Calculated properties

HSE06 predicts that a slab cut parallel to the (100) plane of W2RuNi (approximately 8 Å in thickness, {110}-oriented with respect to the parent tetragonal axes) has an electron work function of 4.58 eV.

vdW-DF2 predicts that the tetragonal FeRh2Pt(100) surface (space group I-4m2) (film 5.7 angstroms in thickness) has an electron work function of 5.34 eV.

HSE06 predicts that the rhombohedral CaZn(11-20) surface (space group R-3m) (film 8.7 angstroms in thickness) has an electron work function of 3.20 eV.

PBEsol predicts that the orthorhombic MnCo2(001) surface (space group Cmcm) (film 9.7 angstroms in thickness) (remark: doubtful) has an electron work function of 5.25 eV.